r²SCAN+rVV10 predicts that Pnnm Bi2O2S(110) on P63/mmc GaSe(0001) has an interface separation energy of 0.254 J/m^2, a shortest interfacial contact distance of 3.25 angstrom and an interface dipole (ID) of -0.00222 eV.
r²SCAN+rVV10 with HSE06 band edges predicts that CoF2(100) (P42/mnm) with a CsS(011) (Immm) overlayer has a ΔEv (CsS relative to CoF2) of 2.83 eV and a ΔEc (CsS relative to CoF2) of 0.563 eV.